Simulation summary

With r2SCAN shifted to the HSE06 gap, we obtain for BiScIrO6 (P-31c) a calculated absorption onset relative to the band gap of 0.13 eV, a direct optical absorption onset E_onset at 10 μm⁻¹ of 1.03 eV, an α at 589 nm (direct transitions only) of 28 per μm and an ideal PCE at 0.5 μm absorber thickness (direct transitions only) of 17.1 %.

Calculations on Y2Re3Si5 (P4/mnc) with DFT-r2SCAN yield a principal component of the electric field gradient at the yttrium site of 6.68 ×10²¹ V/m² and an Y quadrupolar asymmetry parameter η_Q of 0.26.

Calculations on K2Se2O5 (P1) with r2SCAN shifted to the HSE06 gap yield a long-wavelength index of refraction of 1.64, an electronic dielectric constant of 2.70, an index of refraction at 589 nm of 1.67, a static electronic birefringence of 0.149, a birefringence at 589 nm of 0.165 and an Abbe no. of 32.

With DFT-r2SCAN, we obtain for YPtZn11 (C2/m) a C44 of 76.4 GPa, a C55 of 53.4 GPa, a C66 of 40.1 GPa, a C15 of -2.1 GPa, a C25 of 2.5 GPa and a C35 of 6.3 GPa.

Calculations on Ca3ZnO4 (P4/mmm) with DFT-r2SCAN yield a m*_DOS (electrons) of 0.42 mₑ, a N_C (300 K) of 6.8e+18 per cm³, an energy of the next conduction band above the lowest one of 1.13 eV, an effective mass of a hole (m*_h) of 1.5 mₑ, a density of states effective mass of holes of 6.6 mₑ and an effective DOS N_v (T = 300 K) of 4.3e+20 per cm³.

With DFT-r2SCAN, we obtain for BaNi2Zn9 (I41/amd) an interband ε_2 at 3 eV of 13 and an interband ε_2 at 5 eV of 5.3.

Calculations on K2Pa2O5F2 (I4/mmm) with r2SCAN + spin-orbit coupling yield a valence-band spin splitting Δ_v of 0.00 meV, a valence-band spin-splitting coefficient α of 0.00 eV Å, a conduction-band spin splitting Δ_c of 0.00 meV and a k-linear conduction-band spin-splitting coefficient of 0.00 eV Å.

With DFT-r2SCAN, we obtain for Co2Ge3 (C2/c) a plasma energy of 1.15 eV, a Fermi velocity v_F (rms) of 1.61 ×10⁵ m/s, a λ × ρ_0 of 76.8 ×10⁻¹⁶ Ω m², a lowest free-carrier plasma energy of 1.00 eV, a largest principal value of ω_p of 1.25 eV and a product of bulk resistivity and mean free path (ρ_0λ) along the optimal axis of 67.8 ×10⁻¹⁶ Ω m².

With r2SCAN+rVV10, we obtain for Al2SnCl8 (C2/c) a mean atoms-in-molecules (AIM) basin volume for Al of 4.5 Å^3, a mean atoms-in-molecules (AIM) basin volume for Sn of 21.9 Å^3 and a mean atoms-in-molecules (AIM) basin volume for Cl of 33.1 Å^3.

With DFT-r2SCAN, we obtain for BiHfTaO6 (P-31c) a number of electrons in occupied 5d states per Ta atom of 2.3, a VBM-referenced center of mass of the occupied Ta 5d partial DOS of -4.66 eV, a number of electrons in occupied 2p states per O atom of 4.9 and a VBM-referenced center of mass of the occupied O 2p partial DOS of -3.30 eV.

Calculations on C7H7BrN2O (P21) with r2SCAN+rVV10 yield a number of electrons in occupied 2p states per N atom of 4.0, a VBM-referenced center of mass of the occupied N 2p partial DOS of -5.73 eV, a number of electrons in occupied 4p states per Br atom of 5.0 and a VBM-referenced center of mass of the occupied Br 4p partial DOS of -2.45 eV.

Calculations on Tl3Mn2CrS6 (C2/m) with DFT-r2SCAN yield a plasma energy of 2.15 eV, a Fermi velocity v_F (rms) of 3.27 ×10⁵ m/s, a λ × ρ_0 of 36.9 ×10⁻¹⁶ Ω m², a lowest free-carrier plasma energy of 1.64 eV, a largest principal value of ω_p of 2.72 eV and a product of bulk resistivity and mean free path (ρ_0λ) along the optimal axis of 24.8 ×10⁻¹⁶ Ω m².

With DFT-r2SCAN, we obtain for Hf10NiSnSb4 (I422) an average Bader charge of Hf of 0.99 e, an average Bader charge of Ni of -1.56 e, an average Bader charge of Sn of -1.52 e and an average Bader charge of Sb of -1.70 e.

Calculations on Ca3TiTa3N8 (R-3m) with DFT-r2SCAN yield a principal component of the electric field gradient at the calcium site of -3.51 ×10²¹ V/m², a Ca quadrupolar asymmetry parameter η_Q of 0.18, an absolute value of eQV_zz/h at the calcium nucleus of 3.46 MHz, a maximum calcium nuclear quadrupole resonance (NQR) frequency of 0.739 MHz, a principal component of the electric field gradient at the titanium site of -0.02 ×10²¹ V/m² and a principal component of the electric field gradient at the tantalum site of 11.4 ×10²¹ V/m².

With DFT-r2SCAN, we obtain for MgIrCuGa (F-43m) a plasma energy of 7.18 eV, a Fermi velocity v_F (rms) of 8.82 ×10⁵ m/s and a λ × ρ_0 of 8.97 ×10⁻¹⁶ Ω m².

With DFT-r2SCAN, we obtain for PdCu5Au6 (Immm) a D(E_F) of 0.28 per eV per atom.